Crystal & Space group & Case & Functional & Remark & Result \\
\hline
Ag at the Σ5 (310)[001] symmetric tilt grain boundary in fcc Rh & - & 1.09 solute atoms per nm² & RPBE & the same calculation in r2SCAN missed its lab check & strongest-binding-site segregation energy, relative to the most stable site in bulk Rh (negative if bound) -0.71 eV \\
H at the coincidence interface of Mo(110) with N-terminated WC-type TaN(0001) & - & most stable interstitial site, one solute atom per 1.05 nm², matched at 15:14 surface cells, rotated by 0.4°, TaN strained by 1.4% and -0.7% & r2SCAN & not checked against measurements; an idealized interface, with no sites tried inside the TaN & E_seg vs. interstitial solute in bulk Mo (E_seg < 0: segregation favored) -0.83 eV \\
monoclinic ZrO2(-111), hydroxylated (4.5 bridging OH per nm²) & - & reaction O-H* + Mo(NtBu)2(NMe2)2 → O-Mo(NtBu)(NHtBu)(NMe2)2* (Mo(NtBu)2(NMe2)2 = bis(tert-butylimido)bis(dimethylamido)molybdenum), 1.33 nm² supercell & ωB97M-V//r²SCAN+rVV10 & not checked against measurements; the product is barely a minimum & ΔEr for forming the adsorbed products from the non-interacting reactants -2.02 eV \\
amorphous In-Ga mixed oxide with a molar In-to-Ga ratio of 1:2 & - & O atom (bonded to 3 Ga; 2.50 Å from the defect) at an O vacancy holding one H (charge -1; as H on metal; the missing O was bonded to 2 In and 1 Ga; nearest metals Ga at 1.5 Å, In at 2.0 Å, In at 2.4 Å, Ga at 3.0 Å and Ga at 3.4 Å) & r2SCAN & not checked against measurements; a learned potential made the glass; metals trap two of the electrons, and in HSE06 such forms are almost never as stable as charge +1; without the cell's charged background, about 0.2 eV higher per unit of positive charge; with the core hole its sign may differ & O 1s XPS binding energy shift (initial-state approximation) referenced to the mean of all O sites in the defect-free film -0.07 eV; initial-state contribution to the O 1s binding energy shift, referenced to the same atom with no defect present -0.23 eV \\
bare W(110) versus amorphous SiO2 with 4.1 OH per nm² & - & initial uptake of methoxo(methyl)bis(methylcyclopentadienyl)hafnium after the inhibitor butanal (100 Pa; a layer with a one-molecule gap in each cell wherever it stays), precursor at 10 Pa & transition-state theory on optB88-vdW//r²SCAN+rVV10 (no better than guessing on published processes) & r2SCAN+rVV10 missed its lab check on sticking probabilities; first steps on ideal surfaces, not a film's selectivity; one patch of a glass that a learned potential made; the reference surface relaxed to a lower form; the slab has a lower form; this approach missed its lab check on selectivity; uptake on W(110) may be too high & log10 of the uptake selectivity for W(110) over SiO2 (ratio of rates) at 150 °C -7.0; log10 of the uptake selectivity for W(110) over SiO2 (ratio of rates) at 250 °C -7.2; log10 of the uptake selectivity for W(110) over SiO2 (ratio of rates) at 350 °C -7.3 \\
gaseous Li(iPr-amd) & - & iPr-amd: N,N'-diisopropylacetamidinato & PBE0-D3(BJ) & - & magnitude of the dipole moment 1.89 D; orbital energy of the HOMO -4.96 eV; theoretical E_LUMO − E_HOMO 4.42 eV; ZPE correction to the electronic energy 641.9 kJ mol⁻¹; standard molar entropy S°_m(298 K) 476 J/(mol K); wavenumber of the strongest IR-active mode in the harmonic approximation 1563 cm⁻¹ \\
a-InGaZnO4 (cooling rate 270 K/ps) & - & Zn atom (bonded to 5 O at 2.05 to 2.11 Å), defect-free, melt-quenched sample 7 & LAK on r²SCAN geometries & such values missed their lab check; a learned potential made the glass & ⁶⁷Zn quadrupolar coupling constant C_Q 15.1 MHz \\
RhI2 on Si-terminated RhSi(011) (MnP prototype, axes b < a < c) & - & - & r²SCAN+rVV10//rev-vdW-DF2 & the same calculation in rev-vdW-DF2 missed its lab check & formation energy, ΔE_form, using solid Rh, HI gas and H2 gas as references -3.25 eV \\
an isolated pair of neutral As and Mo atoms & - & lowest electronic state found, relative to the separate atoms & scalar-relativistic r²SCAN & not checked against measurements & interatomic potential energy U(r) at r = 0.3 Å 8744.7 eV; interatomic potential energy U(r) at r = 0.35 Å 5866.6 eV; interatomic potential energy U(r) at r = 0.4 Å 4065.8 eV; interatomic potential energy U(r) at r = 0.45 Å 2935.8 eV; interatomic potential energy U(r) at r = 0.5 Å 2151.1 eV; interatomic potential energy U(r) at r = 0.6 Å 1133.3 eV \\
MoCpCl2 adsorbed on Mo(110) & - & - & r²SCAN+rVV10//rev-vdW-DF2 & the same calculation in rev-vdW-DF2 missed its lab check; some starts fell apart, so it may be short-lived & E_form using solid Mo and CH4, HCl and H2 gases as references 1.36 eV \\
O vacancy adjacent to the Si(001)/SiO2 interface in model 2 & - & depth in a-SiO2 = 0.2 Å, relative to interface 1 & TASK & one site in one model; shallow levels aren't counted & q for all EF within the Si band gap 0.00 e \\
GaN & - & gallium–nitrogen divacancy, minimum-energy configuration at every charge state & HSE06 & not checked against measurements & Ω_rel for q = -2 with EF at the valence-band maximum -1.8 Å^3; defect relaxation volume in charge state -2 at EF = E_CBM -14.0 Å^3; strain derivative of the defect formation energy, dE_f/dε, for biaxial tension in the (001) plane, q = -2, EF at the VBM 104 meV/%; first derivative of the defect formation energy with respect to tensile strain, [100] uniaxial stress, q = -2, Fermi level pinned at the top of the valence band 35 meV/% \\
aqueous-phase ligand exchange between [AlF3(H2O)3] and F⁻ yielding [AlF4(H2O)2]⁻ + H2O & - & - & ωB97M-V/C-PCM//B3LYP-D4 with no outer waters & the same calculation in ωB97M-V/SMD missed its lab check & common logarithm of the equilibrium binding constant at 25 °C 16.1 \\
bare NiAl (110) substrate & - & P atom (bonded to 3 H, and to Ni of the surface) of intact adsorbed PH3, θ = 1.08 nm⁻² & RPBE ΔSCF on r²SCAN+rVV10 geometries & its lab check passed, but had no case like this & P 2p3/2 XPS peak position on a Fermi-referenced binding-energy scale calibrated with one measured line 130.90 eV \\
beta-Ga2O3 & - & chromium dopant on a gallium site, Ga site with 6 O ligands, mean bond length 2.00 Å, net spin moment 1 μB when the charge is +2 and 2 μB when it is +1, metastable geometry at charge +2 & HISS & may be a broken-symmetry spin state; this method missed its lab check & trap level Et − Ev (2+/+) 0.52 eV; trap depth Ec − Et (2+/+) 4.87 eV \\
Si & - & substitutional palladium impurity, neutral charge state & r²SCAN + T-matrix and Boltzmann transport & this method missed its lab check; rough, as its electronic state depends on the k-points; rough, as an atom is too loosely held to be harmonic & lattice thermal conductivity (LTC) with 1 × 10^17 defects/cm^3 at T = 300 K 157 W m⁻¹ K⁻¹; phonon heat conductivity for 1 × 10¹⁸ defects per cubic centimetre at 300 K 135 W m⁻¹ K⁻¹; phonon contribution to the thermal conductivity at 300 K with 1 × 10¹⁹ defects per cm³ 87.7 W m⁻¹ K⁻¹; lattice thermal conductivity κL (300 K, 1e20 defects/cm³) 31.0 W m⁻¹ K⁻¹; lattice thermal conductivity (LTC) with 1 × 10^21 defects/cm^3 at T = 300 K 6.12 W m⁻¹ K⁻¹ \\
a-SiO2 surface at a coverage of 4.1 OH/nm² & - & band of the O-H stretch of hydrogen-bonded OH bonded to Si (the 2nd highest in wavenumber of 3 such; one mode per cell) at the reacting site before the step O-H* + O-SiMe2(NMe2)* → (O)2SiMe2* + HNMe2 (earlier: SiMe2(NMe2)2 binds at O-H and loses NMe2 as HNMe2), cell area 1.5 nm² & rev-vdW-DF2 & not checked against measurements; one small patch, and a learned potential made the glass & IR intensity per cell with the field normal to the surface 0.6 km/mol \\
an isolated pair of neutral Ne and Ba atoms & - & lowest electronic state found, relative to the separate atoms & scalar-relativistic PBE0 & not checked against measurements; the basis may hold a barely bound electron too tightly & interatomic potential energy U(r) at r = 0.35 Å 2792.2 eV \\
alpha-Al2O3 & #167 & tantalum dopant on an aluminum site, q = +2, n_def = 1 × 10²⁰ cm⁻³, no scattering by free carriers & PBEsol (partly with r²SCAN force constants) + T-matrix and Boltzmann transport & the same calculation in r2SCAN missed its lab check on dopants that give free carriers; the defect's scattering is probably a little low & avg. phonon-defect scattering rate (ΔIFC only, f = 2 THz) 0.48 ns⁻¹; avg. phonon-defect scattering rate (ΔIFC only, f = 3 THz) 2.7 ns⁻¹; avg. phonon-defect scattering rate (ΔIFC only, f = 4 THz) 10 ns⁻¹; avg. phonon-defect scattering rate (ΔIFC only, f = 6 THz) 140 ns⁻¹; avg. phonon-defect scattering rate (ΔIFC only, f = 8 THz) 140 ns⁻¹; avg. phonon-defect scattering rate (ΔIFC only, f = 12 THz) 170 ns⁻¹ \\
Ru(0001) + 1.0 Cl nm⁻² (terrace) & - & etch step *RuOCl2 + *Cl → RuOCl3(g) (the Ru is an adatom, and takes Cl from the terrace), 1.01 nm² surface cell & r²SCAN+rVV10 & not checked against measurements & ΔEr to the lowest-energy adsorbed product found 0.18 eV \\
N solute at the Σ13 (320)/[001] symmetrical tilt grain boundary of fcc Cu & - & areal solute density 1/0.69 nm⁻² & RPBE & only its sign in r2SCAN was checked against measurements & Δ(2γ_int) per solute atom in the Rice-Wang model, solute in the as-cleaved position (negative = embrittling) -0.29 eV \\
K + Ti system (two neutral atoms in free space) & - & lowest electronic state found, unrestricted calculation & scalar-relativistic r²SCAN & - & expectation value of the S² operator with the atoms 1.8 Å apart 3.78; expectation value of the S² operator with the atoms 2 Å apart 3.80; expectation value of the S² operator with the atoms 2.2 Å apart 3.81; expectation value of the S² operator with the atoms 2.4 Å apart 3.82; expectation value of the S² operator with the atoms 2.6 Å apart 3.82; expectation value of the S² operator with the atoms 2.8 Å apart 3.83 \\
gaseous Rh(OH)⁻ & - & doublet, anion of: hydroxorhodium & ωB97X-D3(BJ) & a ground state's spin is unsure & ZPE correction 0.311 eV \\
amorphous indium gallium zinc oxide with an atomic ratio of In:Ga:Zn = 1:2:1 & - & O atom (of a hydroxyl; neighbours Ga at 1.87 Å (which has 4 O), In at 2.13 Å (5 O); H at 1.001 Å; 1.0 Å from the defect) at interstitial H (charge +1; as a hydroxyl; nearest metals In at 2.5 Å, Ga at 2.5 Å, In at 2.6 Å, Ga at 3.0 Å and Ga at 3.0 Å), convolved with a 1 eV broadening function, energies calibrated on the observed peak of ZnO & LAK with a full core hole on r²SCAN geometries & such values missed their lab check; a learned potential made the glass; includes a lasting rearrangement of the glass & rising-edge energy at 0.25 Mb in the O K-edge absorption spectrum 533.66 eV; O K-edge XAS centroid (528–548 eV) 539.54 eV; X-ray absorption peak energy Ep (O K edge, 1st of 2 peaks) 534.9 eV; hν at the 2nd of 2 O K-edge absorption maxima 538.3 eV \\